DFT (r2SCAN) run on Ti3Ta2NbGe4 (Amm2), -1% biaxial strain in the (001) plane finished: longest Nb–X distance (X = first-shell neighbor) = 2.732 Å, ε⊥ (normal to the (001) plane) = 0.722 %
hybrid DFT (HSE06) run on N-Nb2O5, -1.5% biaxial strain in the (100) plane (remark: doubtful: the result may have an error that comes from the set-up or the analysis) finished: longest Nb–X distance (X = first-shell neighbor) = 2.343 Å
DFT (r2SCAN) run on TaNb11 (#71), -0.5% biaxial strain in the (010) plane finished: longest Nb–X distance (X = first-shell neighbor) = 2.903 Å, ε⊥ (normal to the (010) plane) = 0.661 %
DFT (r2SCAN) run on CuNbO3 (#14), -0.8% biaxial strain in the (100) plane finished: longest Nb–X distance (X = first-shell neighbor) = 2.161 Å, ε⊥ (normal to the (100) plane) = 1.065 %
DFT (r2SCAN) run on BiNbO4 (#36), +1% uniaxial strain along [010] finished: longest Nb–X distance (X = first-shell neighbor) = 2.203 Å, mean ε_trans = -0.101 %
r2SCAN+D3(BJ) run on PdNb2Se6 (#12), -0.75% biaxial strain in the (100) plane finished: longest Nb–X distance (X = first-shell neighbor) = 2.641 Å, ε⊥ (normal to the (100) plane) = 0.691 %
DFT (r2SCAN) run on NbMoTi2O8 (#21) finished: longest Nb–X distance (X = first-shell neighbor) = 2.048 Å
DFT (r2SCAN) run on NbRu3O8 (C2/m), +2% biaxial strain in the (001) plane finished: longest Nb–X distance (X = first-shell neighbor) = 2.003 Å, ε⊥ (normal to the (001) plane) = -3.034 %